Calculated properties

Compound, Space group, System, Functional, Result
ordered Hf0.5Zr0.5I4, "P2, monoclinic", -, PBE+D3(BJ), calculated density 5.360 g/cm3; mean nearest-neighbor separation 2.774 Å; lattice parameter a 7.009 Å; cell length b 8.352 Å; c-axis lattice parameter 7.166 Å; conventional unit cell angle β 108.4 °
YScGaN3, "P3m1, trigonal", "+2% [11-20] uniaxial strain, lateral dimensions fixed", HSE06 hybrid DFT, calculated min. direct gap 2.940 eV
TiNb2TaC4, "P2/m, monoclinic", "+1.6% biaxial strain parallel to (010), zero out-of-plane strain", DFT (PBE), density of states N(E) averaged over approximately EF ± 0.2 eV 0.358 states/eV per atom; strain energy Es 11.59 meV atom⁻¹; mean biaxial stress (tension positive) 10.70 GPa
TaCuAl, "Amm2, orthorhombic", -, r2SCAN meta-GGA, density of states N(E) averaged over approximately EF ± 0.4 eV 0.522 states/eV per atom
TaOTe, "Pmn21, orthorhombic", -, r2SCAN meta-GGA, density of states N(E) averaged over approximately EF ± 0.2 eV 0.590 states/eV per atom
Ba2ZrTiO6, "Fm-3m, cubic", +1% biaxial strain parallel to (001), DFT (PBEsol), electron effective mass m* 0.61 m₀
hexagonal Ta5Si3, "P63/mcm, hexagonal", "+2% biaxial strain parallel to (0001), zero out-of-plane strain", DFT (PBE), mean nearest-neighbor separation 2.645 Å; min. Si–1NN distance 2.648 Å; maximum first-shell bond length around silicon 3.100 Å
Th2N2BrCl, P21/m, +1.5% biaxial strain in the (001) plane, r2SCAN+rVV10, strain energy Es 3.952 meV atom⁻¹; mean biaxial stress (tension positive) 2.047 GPa
GeTe, -, "sheet, -1% biaxial strain in its plane", DFT (PBEsol), strain energy Es 2.216 meV atom⁻¹; mean normal membrane stress (tension positive) -0.728 N/m
LuScTe2, R-3m, -, DFT (PBE), density of states N(E) averaged over approximately EF ± 0.2 eV 0.663 states/eV per atom; Fermi-surface average of vF 5.517 10⁵ m/s
YSc4N5, "I4/m, tetragonal", -2% biaxial strain parallel to (110), r2SCAN meta-GGA, calculated min. direct gap 0.824 eV
TiSeTe, "P-6m2, hexagonal", -, optB88-vdW, mean atomic volume 25.3 Å³ per atom